DFT results

compound, space group, system, functional, remark, result, measured
VZr, "Pm-3m, No. 221", -, revPBE, -, density of states within about 0.4 eV of the Fermi energy 1.380 states/eV per atom; spin polarization near the Fermi level -15.60 %; maximum local spin moment 1.633 Bohr magnetons, -
layered hexagonal aluminum nitride, "P6₃/mmc, No. 194", "(10-10) slab, thickness t = 11.4 Å", PBEsol+D3(BJ), -, ionisation energy 4.70 eV, "AlN (P63mc): ionisation energy 9.5 eV (air-exposed epitaxial film, unchanged after sputter and anneal, synchrotron ARUPS)"
ordered Ge₀.₅Si₀.₅O₂, "I4₁md, No. 109", "(110) slab, thickness t = 4.3 Å", DFT (PBEsol), -, average nearest-neighbor distance 1.752 Å; film thickness measured between the outermost atomic centers 4.028 Å; shortest interatomic distance 1.712 Å, -
chalcopyrite copper indium diselenide, -, "(110) slab, thickness t = 6.2 Å", PBE+D3, -, CBM depth below vacuum 4.09 eV, "CuInSe2 (chalcopyrite, I-42d): electron affinity 4.7 eV"
AlScGaInO₆, "R3, No. 146", -, MACE-MPA-0 (machine-learned potential), -, G_H 84.12 GPa; E_VRH 219.1 GPa; second-order elastic constant C11 322.9 GPa; second-order elastic constant C12 150.2 GPa; second-order elastic constant C13 114.9 GPa; second-order elastic constant C33 272.4 GPa, -
GeSi3, R3m, "C substituting for Ge, under +1.5% of biaxial strain in the (0001) plane ({111} on the underlying cubic axes), 1 in 7", DFT (PBEsol), -, lattice parameter a 3.938 Å; lattice constant c 18.47 Å; average bond length at the dopant site (4 nearest neighbors) 2.009 Å; change in cell volume per atom -2.438 %, -
GeSi₂C₂Sn, "P3m1, No. 156", "(11-20) slab, thickness t = 3.5 Å", DFT (PBEsol), -, surface energy γ 0.82 J/m2, -
thortveitite-type indium disilicate, -, "neutral V_Si defect, simulation box of 33 atoms", DFT (PBE), -, total spin moment per cell 4 Bohr magnetons, -
Cd₁₂S₁₀TeSe, "P1, No. 1", -, DFT (PBEsol), -, directionally averaged hole effective mass (harmonic mean) 0.296 m₀; formation energy referenced to the Cm phases of Cd₆S₅Se and Cd₆S₅Te -0.026 meV atom⁻¹, -
Sr2HfZrO6, P21/c, "(001) surface, 11.7 Å film", r²SCAN+rVV10, -, calculated minimum direct energy gap 4.139 eV, -
TiSiC₂, "P3m1, No. 156", "neutral Ti_Si defect (site 4 of 4), 48-atom supercell, elemental reference states", MACE-MPA-0 (machine-learned potential), -, formation energy E_f 0.31 eV, -
ordered In₀.₈Ga₀.₂Sb, "I-4m2, No. 119", "(100) slab, thickness t = 7.0 Å", r2SCAN meta-GGA, -, CBM depth below vacuum 4.40 eV, -
orthorhombic PtSi, Pnma, "(010) surface, 3.6 Å film", PET-MAD-S 1.6 (machine-learned potential), -, surface energy γ 1.24 J/m2, -
La3YO6, P3m1, "neutral O vacancy (site 2 of 6), 30-atom cell", DFT (PBE), -, mean outward relaxation of the nearest neighbours around the defect 0.092 Å; maximum host-atom displacement Δr_max 0.541 Å, -
CoFeLi₂O₄, "R-3m, No. 166", -, DFT (PBEsol), -, lattice parameter a 2.807 Å; lattice constant c 27.82 Å, -
Ba4SnPbO8, Cmmm, -, r2SCAN meta-GGA, -, electron effective mass m* 0.48 m₀, -
ordered ZnSe₀.₅S₀.₅, "P3m1, No. 156", -, DFT (PBEsol), -, volume 20.8 Å3/atom, -
V₄ScN₅, "P4/mmm, No. 123", "(101) slab, thickness t = 5.6 Å", DFT (PBEsol), "doubtful: the cells may differ in a second way, such as a distortion that only some of them made, so their differences needn't come from the stated change", density of states within about 0.2 eV of the Fermi energy 0.703 states/eV per atom, -
sudburyite (palladium antimonide), "P6₃/mmc, No. 194", -, DFT-LDA, -, density of states within about 0.2 eV of the Fermi energy 0.431 states/eV per atom; mean carrier speed at the Fermi energy 8.240 10⁵ m/s, -
ordered ZnS₀.₄Se₀.₆, "I-4m2, No. 119", "(100) slab, thickness t = 4.0 Å", DFT (PBE), -, CBM depth below vacuum 3.38 eV, -
BiSnSbSe₄, -, nanosheet, PBE+D3(BJ), doubtful, ionisation energy 5.56 eV, -
L10 PtCo, -, "(101) slab, thickness t = 10.9 Å", WC, -, density of states within about 0.2 eV of the Fermi energy 1.207 states/eV per atom; spin polarization near the Fermi level -65.82 %; maximum local spin moment 1.988 Bohr magnetons, -
GaCa, "Cmcm, No. 63", -, PW91, -, density of states within about 0.2 eV of the Fermi energy 0.466 states/eV per atom, -
Ge2WCrTe6, R3, "sheet, 1 layer", PBE+D3(BJ), -, calculated E_gap 0.00 eV, -
CsCl-type cesium auride, -, "(110) slab, thickness t = 15.5 Å", DFT (PBE), -, surface energy γ 0.13 J/m2, -
cuprite-type silver oxide, -, "(111) slab, thickness t = 10.9 Å", DFT (PBEsol), -, calculated minimum direct energy gap 0.388 eV, bulk Ag2O (Pn-3m): band gap 1.35 eV (approximate)
Al₃PAs₂, "P3m1, No. 156", "Te_P defect, +1.2% (0001) biaxial strain ({111} of the parent cubic lattice), 1 out of 4 replaced", DFT (PBEsol), -, lattice parameter a 4.015 Å; lattice constant c 9.747 Å; average bond length at the dopant site (4 nearest neighbors) 2.714 Å; change in cell volume per atom 0.992 %, -
hexagonal La2O3, P-3m1, "N substituting for O (6-fold site), under +1% of biaxial strain in the (0001) plane, 1 in 18", HSE06@PBE, doubtful, total spin moment per cell 1 Bohr magnetons, -
platinum diarsenide, "C2/m, No. 12", "(001) slab, thickness t = 22.1 Å", optB88-vdW, doubtful: it includes the strain energy of another functional's geometry, surface energy γ 0.81 J/m2, -
TiSiO4, Cmmm, "(100) surface, 12.5 Å film", PBEsol+U, -, calculated E_gap 1.60 eV, -
Co₄ZrCaSi₄, "C2/m, No. 12", "(010) slab, thickness t = 5.7 Å", r2SCAN meta-GGA, -, calculated E_gap 0.00 eV, -
palladium(II) selenide, "P-3m1, No. 164", -, optB88-vdW, -, density of states within about 0.4 eV of the Fermi energy 0.545 states/eV per atom, -